First-principles data

| Crystal | Method | Remark | Harmonic heat capacity (500 K) [J/(g K)] | Harmonic heat capacity (600 K) [J/(g K)] |
|---|---|---|---|---|
| amorphous Al<sub>2</sub>O<sub>3</sub>-HfO<sub>2</sub>-Ta<sub>2</sub>O<sub>5</sub> (38.3 mol% Al<sub>2</sub>O<sub>3</sub> and 3.5 mol% Ta<sub>2</sub>O<sub>5</sub>, balance HfO<sub>2</sub>) | r2SCAN+rVV10 | a learned potential made the glass | 0.474 | 0.495 |